According to r2SCAN+rVV10 shifted to the HSE06 gap, Cs3RbW2S8 in P-3m1 has a refractive index perpendicular to the c axis at 589 nm of 2.25 and a n (E ∥ c, λ = 589 nm) of 2.29. At the r2SCAN+rVV10 shifted to the HSE06 gap level, C14H14ClN3O in P-1 shows a n (λ = 589 nm, E at 43° to a) of 1.69, a real part of the refractive index at 589 nm with the electric field 23° off the b axis of 1.80 and a 589 nm refractive index for polarization 34° off the c-axis of 2.01. At the r2SCAN+rVV10 shifted to the HSE06 gap level, TlPb3Br7 in C2/m shows a 589 nm refractive index for polarization 16° off the c-axis of 2.35, a n (λ = 589 nm, E at 33° to a) of 2.41 and a refractive index n along [010] at λ = 589 nm of 2.50. According to r2SCAN+rVV10 shifted to the HSE06 gap, UP2S6 in P4_2/m has a refractive index perpendicular to the c axis at 589 nm of 2.28 and a n (E ∥ c, λ = 589 nm) of 2.48. According to r2SCAN shifted to the HSE06 gap, thallium(I) orthovanadate in Imm2 has an a-axis refractive index at 589 nm of 2.43, a refractive index n along [010] at λ = 589 nm of 2.43 and a n (E ∥ c, λ = 589 nm) of 2.33. At the r2SCAN+U shifted to the HSE06 gap level, Fe3OF5 in C2/m shows a refractive index n along [010] at λ = 589 nm of 1.69, a n (λ = 589 nm, E at 25° to a) of 1.86 and a 589 nm refractive index for polarization 44° off the c-axis of 1.87. At the r2SCAN+rVV10 shifted to the HSE06 gap level, Cs2CdBr2Cl2 in I4/mmm shows a refractive index perpendicular to the c axis at 589 nm of 1.77 and a n (E ∥ c, λ = 589 nm) of 1.81. According to r2SCAN+U shifted to the HSE06 gap, BaGaWO5 in C2/c has a n (E ∥ c, λ = 589 nm) of 1.21, a refractive index n along [010] at λ = 589 nm of 2.16 and a refractive index at 589 nm normal to the bc plane of 2.17. According to r2SCAN shifted to the HSE06 gap, Sr2RhTaO6 in I4/m has a refractive index perpendicular to the c axis at 589 nm of 2.28 and a n (E ∥ c, λ = 589 nm) of 2.27. At the r2SCAN+rVV10 shifted to the HSE06 gap level, C13H17BrCl2N2OPtS in P-1 shows a 589 nm refractive index for polarization 15° off the c-axis of 1.76, a n (λ = 589 nm, E at 40° to a) of 1.86 and a real part of the refractive index at 589 nm with the electric field 34° off the b axis of 1.90. At the r2SCAN+rVV10 shifted to the HSE06 gap level, C8H10Cd2N4O10S in P-1 shows a real part of the refractive index at 589 nm with the electric field 33° off the b axis of 1.53, a n (λ = 589 nm, E at 8° to a) of 1.77 and a 589 nm refractive index for polarization 30° off the c-axis of 1.81. At the r2SCAN+U+rVV10 shifted to the HSE06 gap level, RbSrFe2Br8 in P1 shows a real part of the refractive index at 589 nm with the electric field 22° off the b axis of 1.95, a refractive index (589 nm, nearly ⊥ bc plane) of 1.96 and a 589 nm refractive index for polarization 17° off the c-axis of 2.03. According to r2SCAN+rVV10 shifted to the HSE06 gap, K3Ce2TiS6 in C2/m has a n(589 nm, E ⊥ ab) of 2.11, a n (λ = 589 nm, E at 15° to a) of 2.32 and a real part of the refractive index at 589 nm with the electric field 15° off the b axis of 2.46. According to r2SCAN+U shifted to the HSE06 gap, Na2Mn(CO3)2 in R-3 has a refractive index perpendicular to the c axis at 589 nm of 1.70 and a n (E ∥ c, λ = 589 nm) of 1.52. At the r2SCAN shifted to the HSE06 gap + SOC level, Tl2InGaSe4 in I-4 shows a refractive index perpendicular to the c axis at 589 nm of 3.48 and a n (E ∥ c, λ = 589 nm) of 2.88. According to r2SCAN shifted to the HSE06 gap, Li2CuPdO4 in P2/m has a n (λ = 589 nm, E at 30° to a) of 2.45, a refractive index n along [010] at λ = 589 nm of 2.70 and a 589 nm refractive index for polarization 59° off the c-axis of 2.76. At the r2SCAN+U shifted to the HSE06 gap level, NiInGaF6 in P312 shows a refractive index perpendicular to the c axis at 589 nm of 1.65 and a n (E ∥ c, λ = 589 nm) of 1.63. According to r2SCAN+rVV10 shifted to the HSE06 gap, Tl2USnTe4 in P2/m has a refractive index n along [010] at λ = 589 nm of 3.23, a n (λ = 589 nm, E at 31° to a) of 4.12 and a 589 nm refractive index for polarization 49° off the c-axis of 4.18. At the r2SCAN+rVV10 shifted to the HSE06 gap level, GeClF3 in P2_1 shows a refractive index n along [010] at λ = 589 nm of 1.49, a 589 nm refractive index for polarization 6° off the c-axis of 1.49 and a refractive index (589 nm, nearly ⊥ bc plane) of 1.60. At the r2SCAN+rVV10 shifted to the HSE06 gap level, Rb2Ca2SbP in P4mm shows a refractive index perpendicular to the c axis at 589 nm of 2.76 and a n (E ∥ c, λ = 589 nm) of 2.80. At the r2SCAN+rVV10 shifted to the HSE06 gap level, TlAlPo2 in I4/mcm shows a refractive index perpendicular to the c axis at 589 nm of 4.18 and a n (E ∥ c, λ = 589 nm) of 4.64. According to r2SCAN+rVV10 shifted to the HSE06 gap, CsTlGeS3 in P-1 has a n (λ = 589 nm, E at 4° to a) of 2.29, a real part of the refractive index at 589 nm with the electric field 34° off the b axis of 2.37 and a 589 nm refractive index for polarization 28° off the c-axis of 2.52. At the r2SCAN+rVV10 shifted to the HSE06 gap level, Ba3SrCa2Te6 in C2/m shows a refractive index n along [010] at λ = 589 nm of 2.57, a n (λ = 589 nm, E at 49° to a) of 2.57 and a 589 nm refractive index for polarization 36° off the c-axis of 2.60. At the r2SCAN+rVV10 shifted to the HSE06 gap level, C8H6BrNS2 in P2_1 shows a refractive index n along [010] at λ = 589 nm of 1.72, a refractive index (589 nm, nearly ⊥ bc plane) of 1.96 and a 589 nm refractive index for polarization 5° off the c-axis of 2.39.